| Formula | Symmetry | observed | Theory | Result |
|---|---|---|---|---|
| Sc4TiN4 | I4/m | - | r2SCAN | density 4.26 g/cm³; energy above competing phases 69 meV/atom; cohesive energy 6.32 eV/atom; states at Fermi level 0.34 per eV per atom |
| CaIn5Pb2 | P4/mmm | - | r2SCAN | density 7.75 g/cm³; energy above competing phases 54 meV/atom; cohesive energy 2.63 eV/atom; states at Fermi level 0.47 per eV per atom |
| LiNiAsO4 | Imma | - | r2SCAN+U | density 5.03 g/cm³; energy above competing phases 2 meV/atom |
| NaInSb4 | C2/c | - | r2SCAN+rVV10 | density 5.25 g/cm³; cohesive energy 2.67 eV/atom |
| Na3AlF6 | R-3 | Na3AlF6 (cryolite, monoclinic, P21/c): density 2.97 g/cm³ (specific gravity) | r2SCAN | density 2.95 g/cm³; cohesive energy 4.60 eV/atom |
| NaAl4W3Re4O27 | P2_1 | - | r2SCAN | density 6.11 g/cm³; energy above competing phases 56 meV/atom; cohesive energy 6.05 eV/atom; states at Fermi level 0.17 per eV per atom |
| GaHfTe | P4/nmm | - | r2SCAN+D4 | density 9.80 g/cm³; energy above competing phases 107 meV/atom; states at Fermi level 0.42 per eV per atom |
| MgZnC | F-43m | - | r2SCAN | density 4.67 g/cm³; cohesive energy 3.30 eV/atom |
| Mg5ZnSb4 | I2_12_12_1 | - | r2SCAN | density 3.92 g/cm³; energy above competing phases 19 meV/atom; cohesive energy 2.43 eV/atom |
| Mo2SiSe2S4 | P3m1 | - | optB86b-vdW | density 4.96 g/cm³; energy above competing phases 28 meV/atom |
| Ba4HgSi | I4 | - | PBEsol | density 5.34 g/cm³; energy above competing phases 94 meV/atom; states at Fermi level 0.76 per eV per atom |
| Sc2CO | R-3m | - | r2SCAN | density 4.09 g/cm³; cohesive energy 6.75 eV/atom; states at Fermi level 0.022 per eV per atom |